DFT results

tetragonal Ba2Cu2CoO2S2 (I4/mmm) by hybrid DFT (HSE06) (remark: doubtful) → computed band gap 0.64 eV
NaAuC2 (P4/mmm), (110) surface, 5.3 Å film by DFT (LDA) → computed band gap 1.75 eV